[RPBE//rev-vdW-DF2] the reaction CHCHCHCHCC* → CHCCHCHCC* + H* on Mo(110) (remark: not checked against measurements): reaction energy E_rxn, non-interacting separate adsorbates = -1.00 eV
[RPBE//r2SCAN+rVV10] α-cristobalite SiO2(101) with 4.9 single silanols per nm², reaction O-SiH(NMe2)2* + O3 → O-SiH(NMe2)(NMeCH2-OOOH)* (oxidant's insertion; following O-H* + SiH(NMe2)3 → O-SiH(NMe2)2* + HNMe2; the grafted Si is bonded to one O of the surface), 1.63 nm² cell (remark: not checked against measurements): reaction energy ΔE, separated reactants → product = -1.34 eV, reaction energy relative to the separated reactants, product at the best site found = -1.53 eV
[optB88-vdW//rev-vdW-DF2] reaction RhO(cod)* → RhO* + cod* on Rh(211), cod: 1,5-cyclooctadiene (remark: this method puts whole depositions too far uphill): reaction energy E_rxn, non-interacting separate adsorbates = -0.34 eV
[RPBE//rev-vdW-DF2] cyclo[CCHCHCHCH]* → CHCHCHCCH* on Cu(111) (remark: not checked against measurements): reaction energy E_rxn, non-interacting separate adsorbates = 0.74 eV
[r2SCAN+rVV10//rev-vdW-DF2] SiCl3I* -> SiCl3* + I* on RhSi(011) with the MnP structure, Si-terminated, in the b < a < c setting (remark: not checked against measurements): reaction energy E_rxn, non-interacting separate adsorbates = -1.44 eV
[RPBE//rev-vdW-DF2] reaction Al(CH3CH(CH2)CH3)(dmap)* → Al(dmap)* + CH3CH(CH2)CH3* on Al/Ni-terminated NiAl(110), dmap: 1-dimethylamino-2-propoxide (remark: this method puts whole depositions too far uphill): reaction energy E_rxn, non-interacting separate adsorbates = 0.59 eV
[RPBE//rev-vdW-DF2] the reaction HCl* → Cl* + H* on Si-terminated C54-TiSi2(111) precovered with 8.8 Si per nm², 1.36 nm² cell (remark: not checked against measurements): reaction energy E_rxn, non-interacting separate adsorbates = -0.89 eV
[rev-vdW-DF2] reaction HF* + O* → OH* + F* on Ru(0001) (remark: not checked against measurements): reaction energy E_rxn, non-interacting separate adsorbates = -0.06 eV